Simulation summary

MnW₄ (I4/m), (100)-oriented surface, 6.9 Å thick film by r2SCAN -> work function 4.15 eV
Pt3AuZn2 (P4/mmm) by PET-MAD-S 1.6 (machine-learned potential) -> volume 15.0 Å³/atom
Al₃Pt₂Y (P-3m1), neutral Y antisite on the Pt site (Y_Pt), 54 atoms/cell by r2SCAN -> density of states within about 0.4 eV of the Fermi level 0.347 states/eV per atom
Ga₃Rh₂Ru (P4/mmm) by PBEsol -> density of states within about 0.2 eV of the Fermi level 0.293 states/eV per atom, shear modulus (Hill average) 95.06 GPa, Young's modulus (Hill average) 249.0 GPa, elastic constant C11 342.3 GPa, elastic constant C12 157.7 GPa, elastic constant C13 154.1 GPa
V₅Se₂S₂ (C2/m) by RPA@r²SCAN -> energy of mixing from V5Se4 and V5S4 in the I4/m structure -1.316 meV/atom
CoTiSi (P-62m), substitutional Ta impurity at the Ti site (Ta_Ti), 1 in every 9 substituted by r2SCAN -> density of states within about 0.4 eV of the Fermi level 0.636 states/eV per atom
Ni₃CrTe₄ (P-43m) by LDA -> density of states within about 0.4 eV of the Fermi level 0.867 states/eV per atom, largest spin moment on one atom 0.000 μB
ThNa₂As₂ (P-3m1) by HSE06 -> formation energy -1.00 eV/atom